Computed values

SrCoCmO4 in No. 107 by r2SCAN+U shifted to the HSE06 gap => n(E ⊥ c) at 589 nm 2.36, n_c(589 nm) 2.38
C8H15N3S in No. 2 by r2SCAN+rVV10 shifted to the HSE06 gap => refractive index n for 589 nm light polarised at 34° to the c axis 1.61, refractive index at 589 nm for light polarized at 43° to a 1.76, refractive index for 589 nm light polarised at an angle of 29° to the b-axis 1.99